Computed values

* Ag1 O2 Sr1 [#123]: DFT-r2SCAN density of states within about 0.4 eV of the Fermi energy 0.153 states/eV per atom, Hill-averaged shear modulus G_H 52.95 GPa, modulus of elasticity (Hill average) 136.1 GPa, second-order elastic constant C11 277.4 GPa, second-order elastic constant C12 113.9 GPa, second-order elastic constant C13 28.51 GPa
* LuCo3B2 [P6/mmm], neutral H interstitial, 36-atom cell: DFT-r2SCAN density of states within about 0.4 eV of the Fermi energy 0.509 states/eV per atom
* Ag2 Ca5 Cd1 [#69], indium on the silver site (In_Ag), 1 in 8: r2SCAN+SOC density of states within about 0.4 eV of the Fermi energy 0.684 states/eV per atom
* Ag1 Au1 Pd16 [#12]: DFT-r2SCAN density of states within about 0.4 eV of the Fermi energy 1.608 states/eV per atom, mixing enthalpy with respect to I4/mmm Pd₈Au and I4/mmm Pd₈Ag -0.234 meV atom⁻¹
* As4 Ca1 Y2 Zr1 [#10], silicon on the arsenic site (Si_As) (next to 1 Ca, 3 Y and 2 Zr), 1 in 16: DFT-PBEsol density of states within about 0.4 eV of the Fermi energy 0.255 states/eV per atom
* Co2 Fe2 Mn1 Ni7 [#123]: DFT-r2SCAN density of states within about 0.4 eV of the Fermi energy 0.601 states/eV per atom, spin polarisation in the vicinity of the Fermi level -51.94 %, highest spin magnetic moment among all atomic sites 3.622 Bohr magnetons
* As1 Ca2 Rh3 [#166], nickel on the rhodium site (Ni_Rh), 1 in 12: SOGGA density of states within about 0.4 eV of the Fermi energy 0.538 states/eV per atom
* Al1 O1 Zr6 [#148], neutral oxygen vacancy (V_O), 32-atom cell: DFT-r2SCAN density of states within about 0.4 eV of the Fermi energy 0.893 states/eV per atom
* Sc2Mn2CoAl [C2/m]: AM05 density of states within about 0.4 eV of the Fermi energy 1.020 states/eV per atom, spin polarisation in the vicinity of the Fermi level 0.68 %, highest spin magnetic moment among all atomic sites 0.680 Bohr magnetons
* Ti6TaSiC4 [P-6m2], Sc substituting for Ta, 1 in 4: DFT-HSE06 density of states within about 0.4 eV of the Fermi energy 0.336 states/eV per atom
* Ti2Rh [I4/mmm], K substituting for Ti, 1 in 18: r2SCAN+SOC density of states within about 0.4 eV of the Fermi energy 0.743 states/eV per atom
* HfTi4Mo3Si8 [Pmm2], Ga substituting for Si (site 2 of 4), 1 in 16: r2SCAN+D3(BJ) density of states within about 0.4 eV of the Fermi energy 0.533 states/eV per atom